Calculated properties

MoB2O6 (space group P2) was studied in DFT-HSE06, where its calculated band gap equals 3.6 eV.